compound & symmetry & case & theory & result \\
\hline
K5Na(S2O6)2Cl2 & P4/mnc & - & hybrid DFT (HSE06) & high-frequency dielectric constant 2.30; refractive index n 1.52; double refraction 0.016; below-bandgap Fresnel reflectance 0.042; electronic contribution to the polarizability 30.2 Å³ per formula unit \\
Ca2MgO3 & P-3m1, trigonal & conduction electrons & HSE06 + spin-orbit coupling & peak relaxation-time-normalized power factor at 300 K 12 ×10¹⁰ W/(m K² s); peak relaxation-time-normalized power factor at 600 K 34 ×10¹⁰ W/(m K² s); peak relaxation-time-normalized power factor at 900 K 61 ×10¹⁰ W/(m K² s) \\
Hf2ZrPt4Sb4 & I-42m, tetragonal & evaluated at temperature T = 300 K & DFT (r2SCAN) & κ_lat (a axis) 8.5 W/m-K; lattice thermal conductivity along the b axis 8.5 W/m-K; lattice thermal conductivity along the c axis 7.7 W/m-K \\
Mg2CdSe3 & Cc, monoclinic & - & r2SCAN+rVV10 and r2SCAN & elastic constant C44 13.8 GPa; elastic constant C55 14.0 GPa; elastic constant C66 18.9 GPa; elastic constant C15 7.0 GPa; elastic constant C25 -7.1 GPa; elastic constant C35 -0.1 GPa \\